Formula & Symmetry & Case & Functional & Remark & Result \\
\hline
gas-phase dissociative electron attachment e⁻ + SnMe(OMe) → Sn(OMe)⁻ + CH3 & - & - & B2GP-PLYP-D3(BJ)//ωB97X-D3(BJ) & not checked against measurements & thermochemical threshold at 0 K 1.56 eV \\
Si & Fd3̄m & positive (interstitial-type) Frank partial with an Mg interstitial, Burgers vector 1/3⟨111⟩, line along ⟨110⟩, fault plane (111), core structure: 5/7 ring, with every atom fourfold, one defect per 15.4 Å of line & r2SCAN & this method missed its lab check & E_b to the dislocation (E_b > 0 attractive), E_F at midgap, q_core = 0, q_bulk = +2 0.86 eV; E_b to the dislocation (q = +2, E_b > 0 attractive) 0.75 eV; E_b to the dislocation (q = +1, E_b > 0 attractive) 0.92 eV \\
TiC & Fm3̄m & Ag impurity, rich limits from the elemental reference phases or the onset of spontaneous vacancy formation, neglecting secondary compound phases & RPBE on r²SCAN geometries & not checked against measurements & equilibrium activation energy for diffusion by the interstitial mechanism, relative to its most stable site (Ti-rich limit) 6.80 eV; equilibrium activation energy for diffusion by the interstitial mechanism, relative to its most stable site (C-rich limit) 6.30 eV \\
amorphous Ga-Zn oxide (Ga:Zn = 1:5) & - & Zn atom (bonded to 4 O at 1.93 to 2.05 Å), defect-free, quenched sample 1 & r2SCAN & such values missed their lab check; a learned potential made the glass & ⁶⁷Zn quadrupole coupling C_Q (eQV_zz/h) 23.1 MHz; EFG asymmetry parameter η 0.35 \\
hexagonal GeO₂ & - & boron interstitial (Bᵢ) & DD-RSH-CAM & - & B–O nearest-neighbour bond length for charge +3 1.32 angstrom; B–O nearest-neighbour bond length for charge +1 1.32 angstrom; B–O nearest-neighbour bond length for charge -1 1.30 angstrom \\
HCl on a NiSi(010) surface terminated by both Ni and Si atoms (indexed with b < a < c) & - & - & rev-vdW-DF2 & - & ΔZPE_ads 0.01 eV; q_Bader(ads) -0.06 e; Δφ on adsorption at 1.16 nm² per adsorbate 0.03 eV; highest unscaled harmonic adsorbate frequency ω_max 2362 cm⁻¹ \\
P on Si's site with added H near the interface of HfO2/SiO2 on Si0.75Ge0.25(001) strained to Si & - & 3.1 Å beneath interface 1 in Si₀.₇₅Ge₀.₂₅, upper (001) Si₀.₇₅Ge₀.₂₅–SiO₂ interface & HSE06 & one site in one model; the passivant doesn't stay bonded at the defect; not checked against measurements & binding energy (positive if bound) relative to interstitial H 6.6 Å into the Si0.75Ge0.25 (Fermi level at the VBM of Si0.75Ge0.25) -0.01 eV; binding energy (positive if bound) relative to interstitial H 6.6 Å into the Si0.75Ge0.25 (Fermi level at mid-gap of Si0.75Ge0.25) 0.90 eV; binding energy (positive if bound) relative to interstitial H 6.6 Å into the Si0.75Ge0.25 (Fermi level at the CBM of Si0.75Ge0.25) 0.99 eV \\
the aqueous half-reaction [Ru(OH)3(H2O)3]⁺ + e⁻ ⇌ [Ru(OH)3(H2O)3] & - & - & ωB97M-V/C-PCM//B3LYP-D4 with no outer waters and a literature proton hydration energy & the same calculation in ωB97M-V/SMD missed its lab check & standard potential E° vs. SHE 0.77 V \\
gas-phase ligand exchange Ru(C2H5)Cp(CO)2 + AlH(CH3)2 → RuHCp(CO)2 + Al(C2H5)(CH3)2 & - & - & ωB97X-D3(BJ) & - & Ru–H internuclear separation for the new bond in the first-listed product 1.58 angstrom; Mayer bond index for the Ru-H bond formed in the first product 0.82; Hirshfeld charge q(Ru) in the first product 0.26 e; Al-C distance (new bond, second product) 1.96 angstrom; MBO of the newly formed Al–C bond in product 2 1.01; Hirshfeld atomic charge of Al in the second reaction product 0.58 e \\
Ni/NiAl(110) (single adatom, bare surface) & - & - & RPBE & the same calculation in r2SCAN+rVV10 missed its lab check on metal adatoms & adatom adsorption energy E_ads (gas-phase atom as zero, negative if bound) -3.236 eV \\
gas-phase reaction TiF4 + H2S → TiF3(SH) + HF & - & - & transition-state theory on ωB97M-V//PBE0-D3(BJ) & not checked against measurements; the saddle lies below the separated products; the barrier from the reactants' complex may be much higher & log10 of the effective first-order rate constant in s⁻¹ for 100 Pa of coreactant at 200 °C -6.3; log10 of the effective first-order rate constant in s⁻¹ for 100 Pa of coreactant at 300 °C -4.6; log10 of the effective first-order rate constant in s⁻¹ for 100 Pa of coreactant at 400 °C -3.4 \\
O-transfer step from adsorbed HCOOH to the Co(0001) surface, HCOOH* → CHOH* + O* & - & - & harmonic transition-state theory on RPBE//rev-vdW-DF2 & the barrier may be far too high, as the path may not begin at the reactant's lowest pose & log10 k_f(200 °C) in s⁻¹ 0.3; log10 k_f(300 °C) in s⁻¹ 2.3; log10 k_f(400 °C) in s⁻¹ 3.7; lg(k_rev/s⁻¹) at 300 °C, site-normalised, unit coverages 4.9; log10 of the reaction probability per incident gas molecule at 300 °C -14.0 \\